Calculated properties

CuZnH3 (space group No. 221) was studied in PBE, where its N(E_F) equals 0.224 states/eV per atom.
A two-dimensional (2D) nanosheet of ordered Zr0.5Ti0.5Se2 (biaxially strained in plane by +1.6%) was studied in LDA, where its N(E_F) equals 0.089 states/eV per atom and its avg. in-plane σ_2D (tension > 0) equals 1.295 N/m.